potassium cobalt fluoride KCo2F6 in #11 by r²SCAN+U => calculated density 3.64 g/cc, energy above the lowest-energy combination of other phases 29 meV/atom
Na2O8TeTi2 in #12 by r²SCAN+rVV10 => calculated density 4.01 g/cc, energy above the lowest-energy combination of other phases 28 meV/atom, cohesive energy (E_coh) 5.30 eV per atom
AuBr4CoSe2 in #5 by r²SCAN+rVV10 => calculated density 5.87 g/cc, cohesive energy (E_coh) 2.79 eV per atom
Y2Pd2Pb intermetallic in #127 by PBEsol => calculated density 9.12 g/cc, total density of states (TDOS) at EF 0.58 per eV per atom
F5MnSb in #2 by r²SCAN+rVV10 => calculated density 4.77 g/cc, energy above the lowest-energy combination of other phases 38 meV/atom, cohesive energy (E_coh) 4.17 eV per atom
AuPS4 in C2/c by r²SCAN => calculated density 3.46 g/cc, energy above the lowest-energy combination of other phases -45 meV/atom, cohesive energy (E_coh) 3.32 eV per atom
thulium(III) hydroxide in #1 by optB86b-vdW => calculated density 5.55 g/cc, energy above the lowest-energy combination of other phases 21 meV/atom [lab value: Tm(OH)3 (P63/m): density 6.28 g/cm³]
lithium calcium titanium oxide Li2CaTiO4 in #121 by r²SCAN => calculated density 3.10 g/cc, energy above the lowest-energy combination of other phases 25 meV/atom, cohesive energy (E_coh) 5.59 eV per atom
LiClO4·H2O in C2 by r²SCAN+rVV10 => calculated density 1.96 g/cc, cohesive energy (E_coh) 3.22 eV per atom
Mg2VO3 in C2/m by r²SCAN => calculated density 4.30 g/cc, energy above the lowest-energy combination of other phases 19 meV/atom
Cr2O6Sb in #136 by r²SCAN => calculated density 5.77 g/cc, energy above the lowest-energy combination of other phases 3 meV/atom, cohesive energy (E_coh) 4.98 eV per atom, total density of states (TDOS) at EF 0.26 per eV per atom
lithium cobalt oxide Li7Co3O10 in #12 by r²SCAN+U => calculated density 4.01 g/cc, energy above the lowest-energy combination of other phases 33 meV/atom
gadolinium copper germanide Gd2CuGe6 in #12 by r²SCAN+rVV10 => calculated density 7.77 g/cc, energy above the lowest-energy combination of other phases -22 meV/atom, cohesive energy (E_coh) 4.65 eV per atom, total density of states (TDOS) at EF 0.19 per eV per atom
potassium thallium vanadium sulfide K2TlVS4 in #121 by r²SCAN => calculated density 3.47 g/cc, energy above the lowest-energy combination of other phases 26 meV/atom, cohesive energy (E_coh) 3.68 eV per atom
palladium beryllium phosphide PdBeP in #189 by r²SCAN => calculated density 6.23 g/cc, energy above the lowest-energy combination of other phases 433 meV/atom, cohesive energy (E_coh) 3.84 eV per atom, total density of states (TDOS) at EF 0.57 per eV per atom
Cl5Cs3GaI in #216 by PBE => calculated density 3.18 g/cc, energy above the lowest-energy combination of other phases 59 meV/atom, cohesive energy (E_coh) 2.93 eV per atom
LuIr2 in Fd-3m by r²SCAN => calculated density 17.88 g/cc, energy above the lowest-energy combination of other phases 22 meV/atom, cohesive energy (E_coh) 7.07 eV per atom, total density of states (TDOS) at EF 0.55 per eV per atom
ferric vanadate in #63 by r²SCAN+U => calculated density 3.96 g/cc, energy above the lowest-energy combination of other phases -25 meV/atom [lab value: FeVO4 (P-1): density 3.6 g/cm³]
KMn2O4 in P21/m by r²SCAN+U => calculated density 3.73 g/cc, energy above the lowest-energy combination of other phases -38 meV/atom
TlCrCl3 in C2/c by r²SCAN+rVV10 => calculated density 4.84 g/cc, energy above the lowest-energy combination of other phases 1 meV/atom, cohesive energy (E_coh) 3.38 eV per atom
As2MnO6 in #15 by r²SCAN+U => calculated density 4.08 g/cc
potassium chromium oxide KCr3O8 in #12 by r²SCAN+U => calculated density 3.02 g/cc, energy above the lowest-energy combination of other phases -27 meV/atom
sodium manganese tin phosphide Na3MnSnP3 in #115 by r²SCAN => calculated density 3.27 g/cc, energy above the lowest-energy combination of other phases 83 meV/atom, cohesive energy (E_coh) 2.95 eV per atom
Rh3Al4 intermetallic in #123 by PBE => calculated density 6.61 g/cc, energy above the lowest-energy combination of other phases 55 meV/atom, cohesive energy (E_coh) 5.32 eV per atom, total density of states (TDOS) at EF 0.38 per eV per atom
rubidium chromium telluride Rb2CrTe2 in #72 by r²SCAN => calculated density 3.97 g/cc, energy above the lowest-energy combination of other phases 11 meV/atom, cohesive energy (E_coh) 2.80 eV per atom, total density of states (TDOS) at EF 0.41 per eV per atom
erbium oxyfluoride in #129 by r²SCAN => calculated density 10.02 g/cc, energy above the lowest-energy combination of other phases 115 meV/atom [lab value: ErOF (phase not stated): density 8.65 g/cm³]
silver barium selenide Ag2Ba2Se3 in #166 by PBE => calculated density 5.78 g/cc, energy above the lowest-energy combination of other phases 5 meV/atom, cohesive energy (E_coh) 3.62 eV per atom
CuOPPa in #129 by r²SCAN => calculated density 9.58 g/cc, energy above the lowest-energy combination of other phases -48 meV/atom, cohesive energy (E_coh) 6.07 eV per atom, total density of states (TDOS) at EF 0.48 per eV per atom
indium gallium fluoride In2GaF5 in #123 by r²SCAN => calculated density 4.41 g/cc, energy above the lowest-energy combination of other phases 77 meV/atom, cohesive energy (E_coh) 3.82 eV per atom
cesium chromium tribromide in #14 by r²SCAN+rVV10 => calculated density 4.37 g/cc, energy above the lowest-energy combination of other phases 33 meV/atom, cohesive energy (E_coh) 3.23 eV per atom
strontium lead manganese oxide Sr3Pb2Mn5O15 in #148 by r²SCAN+U => calculated density 5.72 g/cc, energy above the lowest-energy combination of other phases 93 meV/atom
KO6Si2Yb in #15 by r²SCAN => calculated density 4.69 g/cc, energy above the lowest-energy combination of other phases -6 meV/atom, cohesive energy (E_coh) 5.98 eV per atom